LaAg2SnGe (I4mm)
functional: r²SCAN
E$_{form}$: -0.5 eV per atom

monoclinic Al$_2$Au$_4$Mg$_3$ (C2/m, #12)
functional: r²SCAN
CIELAB lightness L*: 87
redness (a*): 2
CIELAB yellow-blue coordinate b*: -2
chroma C*: 2

Ir2MnY2 (Immm, orthorhombic)
functional: r²SCAN
electronic density of states N(E$_F$) with SO coupling: 0.59 per eV per atom
cohesive energy E$_c$ including the spin-orbit interaction: 5.62 eV per atom

tetragonal Al$_2$ZnTi$_9$ (P4/mmm, #123)
functional: r²SCAN
E$_{form}$: -0.2 eV per atom

orthorhombic PtIrW$_2$ (Pmm2, #25), 193Ir Mössbauer spectroscopy
functional: r²SCAN
Ir IS vs. Ir metal: 0.76 mm/s

cubic Mg$_4$Ag$_3$KF$_{12}$ (Im$\bar{3}$, #204)
functional: r²SCAN
average QTAIM charge of K: 0.88 e
average QTAIM charge of Ag: 0.79 e
average QTAIM charge of Mg: 1.79 e
average QTAIM charge of F: -0.87 e

Nb3SeIBr3Cl3 (P3m1)
functional: r²SCAN+rVV10
bulk elastic modulus: 28 GPa

orthorhombic NiCu$_2$O$_4$ (Fdd2, #43)
functional: r²SCAN+U
mean local plus induced spin moment per Ni atom: 2 μB